First-principles data

| Formula | Space group | Case | Theory | Remark | Result |
|---|---|---|---|---|---|
| CaInN | - | thin (100)-oriented layer, ~11 Å thick, indexed on the ordered crystal's axes, outermost In replaced by Ag | HISS | - | density of states within about 0.2 eV of the Fermi level 0.342 states/eV per atom |
| ScZn2 | P6/mmm | (11-20) surface, 10.7 Å film | r2SCAN+rVV10 | - | work function 4.35 eV |
| TiV2 | Fd-3m | neutral Ti vacancy defect, Ti-rich case, periodic cell with 24 atoms | r2SCAN+rVV10 | doubtful: it includes the strain energy of another functional's geometry | defect formation energy 3.15 eV |
| PtSnV2Se8 | C2/m | 2D sheet, 2-layer-thick film | LDA | doubtful: the cells may differ in a second way, such as a distortion that only some of them made, so their differences needn't come from the stated change | net moment 0.16 μB per atom |